Simulation summary

Q: What does TM give for the (11-20) RbMgRhCl$_6$ surface in #149 (film thickness 12.5 Å)?
A: The calculated E$_g$^dir is 1.150 eV.

Q: What does MACE-MPA-0 (machine-learned potential) give for CaAs$_2$ in #11?
A: The G$_{VRH}$ is 26.14 GPa, the aggregate Young's modulus Y (VRH) is 66.37 GPa, the ν$_{VRH}$ is 0.269, the polycrystalline longitudinal sound velocity is 4.251 km s⁻¹, the isotropic aggregate V$_S$ is 2.388 km s⁻¹ and the θ$_D$ from elastic constants is 278.5 K.

Q: What does vdW-DF2 give for the (110) Ti$_5$Pt$_4$Pd surface in #123 (film thickness 7.9 Å)?
A: The work function φ is 4.39 eV.

Q: What does DFT (LDA) give for TiMoAlC in #186?
A: The density of electronic states g(E) within roughly 0.4 eV on either side of the Fermi level is 0.437 states/eV per atom.

Task: estimate the DFT (PBEsol) result for ZrOsFeSn in #215.
Answer: V/N 15.7 Å³ per atom

Task: estimate the DFT (r2SCAN) result for tellurium at the sulfur position (Te$_\text{S}$) in titanium monosulfide in #187 (substitution level 1/27).
Answer: lattice constant a 3.284 Å, lattice parameter c 3.230 Å, average distance from the dopant site to its 6 nearest neighbors 2.623 Å and relative change in volume per atom 1.659 %

Task: estimate the DFT (PBEsol) result for gold at the copper position (Au$_\text{Cu}$) (site 2 of 2) in PtCu$_3$ in #139 (substitution level 1/24).
Answer: density of electronic states g(E) within roughly 0.4 eV on either side of the Fermi level 0.393 states/eV per atom

Q: What does HISS give for an isolated sheet of PdSnSe$_4$ in #12 (1 ML)?
A: The calculated E$_g$^dir is 1.484 eV.

Q: What does HLE17 give for the (001) surface of Hf2TiO6 in P42/mnm (4.7 Å film)?
A: The E$_{vac}$ − E$_{CBM}$ is 3.19 eV.

Q: What does r2SCAN+SOC give for Mo substituting for Sc (next to 5 As and 1 Te) in Sc4As3Te in Cmmm (1 in 16) (remark: doubtful: it includes the strain energy of another functional's geometry)?
A: The substitution energy is 4.12 eV.

Q: What does PET-OMat-S (machine-learned potential) give for CaLa$_2$Ag$_3$Au$_3$ in #189?
A: The isotropic aggregate V$_S$ is 1.122 km s⁻¹ and the θ$_D$ from elastic constants is 130.2 K.

Task: estimate the evGW@r2SCAN result for InSbSe in #8.
Answer: calculated width of the largest electronic gap close to E$_F$ 1.869 eV and calculated occupied-unoccupied gap 1.869 eV